| Crystal | Space group | System | Functional | Remark | Result |
|---|---|---|---|---|---|
| W | Im-3m | interstitial H, under 1 bar of H2, if no compound forms | RPBE on rescaled r2SCAN geometries | - | log10 of the solubility in H atoms per host atom (100 °C) -18.0; log10 of the solubility in H atoms per host atom (400 °C) -11.3; log10 of the solubility in H atoms per host atom (800 °C) -8.2 |
| Si(111), with one H on each top Si atom | - | etch step (*Si)GeBr3 + H(g) → *Si• + GeHBr3(g) (H• breaking the last Ge-Si back bond, from the Ge side), 1.15 nm² cell | RPBE//r2SCAN+rVV10 | not checked against measurements | adsorption energy before reaction (negative if bound) 0.07 eV; reaction energy (from the separated reactants to the separated products) -1.30 eV |
| a-Al₂O₃ (7.2 OH/nm²) | - | surface O atom (bonded to 2 Al; 4.8 Å below the adsorbate-free surface's top heavy atom) beside reacted Mo(NMe2)4 (turned into C8H25MoN4 (with H from the slab, on O)), coverage 0.90 per nm² | HSE06 ΔSCF on r2SCAN+rVV10 geometries | its lab check passed, but had no case like this; one small patch, and a learned potential made the glass; the surface is metastable, as it has a lower form; other products may be lower | core-level O 1s binding energy (from the vacuum level of the adsorbate-free surface, calibrated to one measured line) 534.70 eV; core-level O 1s binding-energy shift (relative to the substrate's own line) -1.29 eV |
| hydroxylated monoclinic ZrO₂ (1̄11) surface with a bridging OH density of 4.5 nm⁻² | - | reaction C3H9Si* + H2 → C3H10Si + H* at a full inhibitor layer of (dimethylamino)trimethylsilane (bound by SiMe3(NMe2) + H* → SiC3H9* + C2H7N; 3.0 per nm²), 1.33 nm² cell, gas at 10 Pa | transition-state theory on optB88-vdW//r2SCAN+rVV10 | r2SCAN+rVV10 missed its lab check on layers' densities and losses; with estimated vibrations | log10 of the rate constant of the reaction from the adsorbed state in s⁻¹ (250 °C) -12.2 |
| Ru(cyclo[CCHCHCHCH]) adsorbed on Ru/Si-terminated CsCl-type RuSi(110) | - | - | RPBE//rev-vdW-DF2 | the same calculation in rev-vdW-DF2 missed its lab check | formation energy (against Ru(s), CH4(g) and H2(g)) 7.58 eV |
| ZnO | P6₃mc | Sb replacing O at the I1 fault, (0001) plane,, charge -1 | DFT (r2SCAN) | not checked against measurements | segregation energy (on the site nearest the fault plane, negative if bound, from the side of the polar fault on which the guest's energy is lower) -0.057 eV; segregation energy (on the lowest site near the fault, negative if bound, from the side of the polar fault on which the guest's energy is lower) -0.082 eV |
| bare Rh(111) | - | Si atom (bonded to 2 Cl, and to 3 Rh of the surface) of intact adsorbed SiCl2, coverage 1.01 per nm² | RPBE ΔSCF on r2SCAN+rVV10 geometries | its lab check passed, but had no case like this; at best metastable, as a reacted form is lower | core-level Si 2p3/2 binding energy (from the Fermi level, calibrated to one measured line) 100.29 eV |
| monoclinic HfO₂ | P2₁/c | Oᵢ center, net spin 1 μB at charge -1 and 0 μB at charge -2 | HISS | one charge is never the lowest (negative U); such values missed their lab check | emission width at 0 K (electron capture at charge -1) 0.65 eV |